{"compound": "SiMe3(NMe2) adsorbed on diamond(111), with one H on each top C atom", "system": "coverage 1.14 per nm², intact", "method": "r2SCAN+rVV10", "shortest non-bonded adsorbate H to surface H distance [Å]": 2.22}